DFT results

At the DFT-HSE06 level, neutral Au on the Ag site in Au2AgSn in P4/mmm (calculated in a cell of 32 atoms) shows a near-Fermi-level density of states (DOS, window half-width ≈ 0.4 eV) of 0.257 states/eV per atom. At the vdW-DF2 level, CrPdAu2 in P4/mmm shows a near-Fermi-level density of states (DOS, window half-width ≈ 0.4 eV) of 0.679 states/eV per atom, a spin polarization near the Fermi level of 77.13 % and a highest spin moment of any atom of 3.556 μB. At the MS-PBEl level, In3SbSe2 in I4/mmm (remark: doubtful) shows a near-Fermi-level density of states (DOS, window half-width ≈ 0.4 eV) of 0.288 states/eV per atom. According to OFR2, Mg2Rh4SnGe in P4/mmm has a near-Fermi-level density of states (DOS, window half-width ≈ 0.4 eV) of 0.445 states/eV per atom.